Calculated properties

DFT (r2SCAN) run on V4Rh5 [I4/mmm], (100) surface plane, 8.0 Å film finished: work function φ = 4.25 eV
DFT-PBEsol run on KRuO3 [R-3], neutral vacancy on the ruthenium sublattice, 70-atom cell, from the pure elements finished: formation enthalpy = 3.59 eV